We ran LC-ωPBE-D3(BJ)/SMD//B3LYP-D4 on the wet-etch step in which H3PO4 in water breaks the Si-O bond of the SiO2 cluster model SiF3-OSi(OH)2F (3 added explicit waters, c(etchant) = 1 mol/L, associative path instead of the lowest path located) (remark: this method missed its lab check) and found that its maximum Gibbs energy rise from the reactants or any minimum to a later transition state at 25 °C is 53.1 kJ mol⁻¹.
When the breaking of the silicon-silicon bond in SiH2(OH)-SiH3 (a molecular model of silicon) by HF under aqueous conditions (3 added explicit waters, c(etchant) = 1 mol/L, associative path instead of the lowest path located) is calculated with PBE0-D3(BJ)/SMD//B3LYP-D4 (remark: this method missed its lab check), the maximum Gibbs energy rise from the reactants or any minimum to a later transition state at 25 °C is 86.7 kJ mol⁻¹.
When the wet-chemical oxidation of SiGe by aqueous peracetic acid as modeled at the Si-H bond of the Si(GeH3)(SiH3)(OH)-H cluster (3 further explicit waters, etchant at 1 mol/L, a second alternative to the lowest path found, one-step oxidation) is calculated with ωB97M-V/C-PCM//B3LYP-D4 (remark: this method missed its lab check; probably too high, as this functional overestimates saddles with a long O-O bond), the maximum Gibbs energy rise from the reactants or any minimum to a later transition state at 25 °C is 137.3 kJ mol⁻¹.
When the aqueous SiF3-GeH3 + F⁻ reaction (Si–Ge cleavage, SiGe cluster model) (1 M etchant, 3 more waters treated explicitly, associative channel) is calculated with LC-ωPBE-D3(BJ)/SMD//B3LYP-D4 (remark: this method missed its lab check; ωB97M-V's barriers for Ge and SiGe are far above those from measured etch rates), the maximum Gibbs energy rise from the reactants or any minimum to a later transition state at 25 °C is 74.2 kJ mol⁻¹ and the log10 of the Eyring rate constant per bond (s⁻¹) at 25 °C and 1 M etchant is -0.2.
When aqueous-phase scission of the tin–oxygen bond in Sn(OH)3-OSn(OH)3 (a molecular model for SnO2) by the HF2⁻ ion (no further explicit waters, etchant at 1 mol/L, an alternative to the lowest path found, a path on which the metal first binds the new group) is calculated with ωB97M-V/C-PCM//B3LYP-D4 (remark: this method missed its lab check; the metal has fewer neighbors than in many solids, so may react far more easily than its film; the metal may hold too few waters; with so few waters the separated reactants lie too high, so the etchant seems too reactive; ωB97M-V's barriers on metals are below measured ones; forms with a further bridge, which can be much lower, were left out), the maximum Gibbs energy rise from the reactants or any minimum to a later transition state at 25 °C is 122.7 kJ mol⁻¹.
When Si-H bond breaking by aqueous OH⁻ etchant on silicon (Si(SiH3)F2-H cluster model) (1 M etchant, 3 more waters treated explicitly, associative channel) is calculated with LC-ωPBE-D3(BJ)/SMD//B3LYP-D4 (remark: this method missed its lab check), the maximum Gibbs energy rise from the reactants or any minimum to a later transition state at 25 °C is 79.3 kJ mol⁻¹ and the log10 of the Eyring rate constant per bond (s⁻¹) at 25 °C and 1 M etchant is -1.1.
When aqueous-phase scission of the yttrium–oxygen bond in YF2(H2O)-OY(OH)2(H2O) (a molecular model for Y2O3) by the HF2⁻ ion (extra explicit H2O: 3, etchant: 1 mol/L, path: alternative to lowest found, mechanism: metal binds incoming group first) is calculated with ωB97M-V/C-PCM//B3LYP-D4 (remark: this method missed its lab check; the metal has fewer neighbors than in many solids, so may react far more easily than its film; the metal may hold too few waters; ωB97M-V's barriers on metals are below measured ones; forms with a further bridge, which can be much lower, were left out), the maximum Gibbs energy rise from the reactants or any minimum to a later transition state at 25 °C is 66.6 kJ mol⁻¹.
We ran PBE0-D3(BJ)/SMD//B3LYP-D4 on Si–O bond hydrolysis of Si(OH)3-OH in water (model with 3 extra explicit waters, reacting associatively in pure water) (remark: this method missed its lab check) and found that its maximum Gibbs energy rise from the reactants or any minimum to a later transition state at 25 °C is 88.0 kJ mol⁻¹ and its log10 of the per-bond transition state theory rate in s⁻¹ at 25 °C in pure H2O is -2.6.
We ran LC-ωPBE-D3(BJ)/SMD//B3LYP-D4 on aqueous-phase scission of the indium–nitrogen bond in In(OH)2(H2O)-NH2 (a molecular model for InN) by the OH⁻ ion (hydrolysis in 1 M etchant with 3 extra explicit solvent waters) (remark: this method missed its lab check; the metal has fewer neighbors than in many solids, so may react far more easily than its film; the metal may hold too few waters; ωB97M-V's barriers on metals are below measured ones) and found that its maximum Gibbs energy rise from the reactants or any minimum to a later transition state at 25 °C is 27.7 kJ mol⁻¹ and its log10 of the Eyring rate constant per bond (s⁻¹) at 25 °C and 1 M etchant is 7.9.
When the aqueous oxidation of the Ge-Ge bond of GeH3-GeH3 (a cluster model of germanium) by peracetic acid (extra explicit H2O: 3, etchant: 1 mol/L, mechanism: one-step oxidation) is calculated with LC-ωPBE-D3(BJ)/SMD//B3LYP-D4 (remark: this method missed its lab check; B3LYP-D4 and ωB97M-V disagree, so the saddle may be misplaced; ωB97M-V's barriers for Ge and SiGe are far above those from measured etch rates), the maximum Gibbs energy rise from the reactants or any minimum to a later transition state at 25 °C is 183.8 kJ mol⁻¹ and the log10 of the Eyring rate constant per bond (s⁻¹) at 25 °C and 1 M etchant is -19.4.
We ran PBE0-D3(BJ)/SMD//B3LYP-D4 on Si-H oxidation of SiF3-H by H2O2(aq) (stepwise oxidation mechanism, 3 additional explicit waters, etchant concentration 1 mol/L) (remark: this method missed its lab check) and found that its maximum Gibbs energy rise from the reactants or any minimum to a later transition state at 25 °C is 59.1 kJ mol⁻¹ and its log10 of the Eyring rate constant per bond (s⁻¹) at 25 °C and 1 M etchant is 2.4.
We ran PBE0-D3(BJ)/SMD//B3LYP-D4 on Si(OH)F2-OSiH3 + NH4⁺/F⁻ (aqueous Si–O cleavage, SiO2 cluster model) (with 3 extra water molecules treated explicitly, 1 mol L⁻¹ preassembled etchant, via an associative pathway) (remark: this method missed its lab check) and found that its maximum Gibbs energy rise from the reactants or any minimum to a later transition state at 25 °C is 58.6 kJ mol⁻¹ and its log₁₀(k_TST/s⁻¹) per bond (25 °C, [preassociated etchant] = 1 M) is 2.5.
We ran ωB97M-V/SMD//B3LYP-D4 on the H3O⁺-assisted cleavage of the Si-Si bond in the silicon model cluster SiH(SiH3)2-SiH3 by HF in water (with 3 extra water molecules treated explicitly, 1 mol L⁻¹ preassembled etchant, via an associative pathway) (remark: this method missed its lab check) and found that its maximum Gibbs energy rise from the reactants or any minimum to a later transition state at 25 °C is 145.8 kJ mol⁻¹ and its log₁₀(k_TST/s⁻¹) per bond (25 °C, [preassociated etchant] = 1 M) is -12.7.
We ran ωB97M-V/SMD//B3LYP-D4 on the Si–C bond-breaking reaction of Si(OH)3-C(SiH3)3 (a cluster modeling SiC or SiCO) with F⁻ in water (3 added explicit waters, c(etchant) = 1 mol/L, associative path instead of the lowest path located) (remark: this method missed its lab check) and found that its maximum Gibbs energy rise from the reactants or any minimum to a later transition state at 25 °C is 79.1 kJ mol⁻¹.
When Si-O bond rupture in the SiGe-oxide model cluster Si(OH)3-OGe(OH)3 by the F⁻ anion in aqueous media (1 M etchant, 3 more waters treated explicitly, associative channel) is calculated with r²SCAN-D4/SMD//B3LYP-D4 (remark: this method missed its lab check), the maximum Gibbs energy rise from the reactants or any minimum to a later transition state at 25 °C is 49.7 kJ mol⁻¹ and the log10 of the Eyring rate constant per bond (s⁻¹) at 25 °C and 1 M etchant is 4.1.
When the aqueous cleavage of the Si-Ge bond of SiH2(OH)-Ge(GeH3)3 (a cluster model of SiGe) by HF2⁻ (3 further explicit waters, etchant at 1 mol/L, associative path) is calculated with PBE0-D3(BJ)/SMD//B3LYP-D4 (remark: this method missed its lab check; ωB97M-V's barriers for Ge and SiGe are far above those from measured etch rates), the maximum Gibbs energy rise from the reactants or any minimum to a later transition state at 25 °C is 54.1 kJ mol⁻¹ and the log10 of the Eyring rate constant per bond (s⁻¹) at 25 °C and 1 M etchant is 3.3.
We ran LC-ωPBE-D3(BJ)/SMD//B3LYP-D4 on the aqueous cleavage of the Si-C bond of SiF3-CH3 (a cluster model of a low-k organosilicate) by HF with H3O⁺ (3 further explicit waters, etchant at 1 mol/L, its parts already together, associative path) (remark: this method missed its lab check) and found that its maximum Gibbs energy rise from the reactants or any minimum to a later transition state at 25 °C is 155.3 kJ mol⁻¹ and its log₁₀(k_TST/s⁻¹) per bond (25 °C, [preassociated etchant] = 1 M) is -14.4.
When the aqueous-phase H2O2 oxidation of the Ge-Ge bond in a Ge(SiH3)2(OH)-GeH3 cluster representing SiGe (extra explicit H2O: 3, etchant: 1 mol/L, mechanism: one-step oxidation) is calculated with PBE0-D3(BJ)/SMD//B3LYP-D4 (remark: this method missed its lab check; B3LYP-D4 and ωB97M-V disagree, so the saddle may be misplaced; ωB97M-V's barriers for Ge and SiGe are far above those from measured etch rates), the maximum Gibbs energy rise from the reactants or any minimum to a later transition state at 25 °C is 137.1 kJ mol⁻¹ and the log10 of the Eyring rate constant per bond (s⁻¹) at 25 °C and 1 M etchant is -11.2.
We ran LC-ωPBE-D3(BJ)/SMD//B3LYP-D4 on the Si–N bond-breaking reaction between H2SO4 and Si(OH)3-N(SiH3)2 (silicon nitride in the cluster approximation) under aqueous conditions (with 3 extra water molecules treated explicitly, 1 mol L⁻¹ preassembled etchant, via an associative pathway) (remark: this method missed its lab check; ωB97M-V's Si-N barriers are far below those from measured etch rates) and found that its maximum Gibbs energy rise from the reactants or any minimum to a later transition state at 25 °C is 43.3 kJ mol⁻¹ and its log₁₀(k_TST/s⁻¹) per bond (25 °C, [preassociated etchant] = 1 M) is 5.2.
We ran r²SCAN-D4/SMD//B3LYP-D4 on the aqueous cleavage of the Si-O bond of Si((CH2)3NH2)(OH)2-OSiH3 (a cluster model of a low-k film or a silane's monolayer) by F⁻ (1 M etchant, 3 more waters treated explicitly, associative channel) (remark: this method missed its lab check) and found that its maximum Gibbs energy rise from the reactants or any minimum to a later transition state at 25 °C is 67.5 kJ mol⁻¹ and its log10 of the Eyring rate constant per bond (s⁻¹) at 25 °C and 1 M etchant is 1.0.
We ran PBE0-D3(BJ)/SMD//B3LYP-D4 on the Si–C bond-breaking reaction of SiF3-CH2SiH3 (a cluster modeling SiC or SiCO) with F⁻ in water (1 M etchant, 3 more waters treated explicitly, associative channel) (remark: this method missed its lab check) and found that its maximum Gibbs energy rise from the reactants or any minimum to a later transition state at 25 °C is 116.0 kJ mol⁻¹ and its log10 of the Eyring rate constant per bond (s⁻¹) at 25 °C and 1 M etchant is -7.5.
We ran ωB97M-V/C-PCM//B3LYP-D4 on Si(OSiH3)2F–OSiH3 + H2O (aqueous Si–O cleavage assisted by H2SO4, SiO2 cluster model) (with 3 extra water molecules treated explicitly, 1 mol L⁻¹ preassembled etchant, via an associative pathway) (remark: this method missed its lab check) and found that its maximum Gibbs energy rise from the reactants or any minimum to a later transition state at 25 °C is 81.4 kJ mol⁻¹ and its log₁₀(k_TST/s⁻¹) per bond (25 °C, [preassociated etchant] = 1 M) is -1.5.
When the Si–N bond-breaking reaction between HF and Si(NH2)2F-NHSiH3 (silicon nitride in the cluster approximation) under aqueous conditions (6 added explicit waters, c(etchant) = 1 mol/L, associative path instead of the lowest path located) is calculated with r²SCAN-D4/SMD//B3LYP-D4 (remark: this method missed its lab check; ωB97M-V's Si-N barriers are far below those from measured etch rates), the maximum Gibbs energy rise from the reactants or any minimum to a later transition state at 25 °C is 54.6 kJ mol⁻¹.
When Si-Si scission by OH⁻(aq) (Si model cluster: SiH2(OH)-SiF3) (1 M etchant, 3 more waters treated explicitly, associative channel) is calculated with ωB97M-V/SMD//B3LYP-D4 (remark: this method missed its lab check), the maximum Gibbs energy rise from the reactants or any minimum to a later transition state at 25 °C is 52.2 kJ mol⁻¹ and the log10 of the Eyring rate constant per bond (s⁻¹) at 25 °C and 1 M etchant is 3.6.